Calculated properties

yttrium manganese iridium arsenide (Y₂MnIr₄As₃) [P4̄m2] was studied in PBEsol+DMFT (remark: not the ground state), where its maximum long-time d-shell magnetic moment in the paramagnetic phase equals 2.816 Bohr magnetons and its max. instantaneous d moment equals 3.144 Bohr magnetons.

Within PBEsol+DMFT, chromium silicide (CrSi₂) [Fddd] ([010]–[100] shear strain: +3.38%) is found to have a maximum long-time d-shell magnetic moment in the paramagnetic phase of 0.067 Bohr magnetons and a max. instantaneous d moment of 1.815 Bohr magnetons.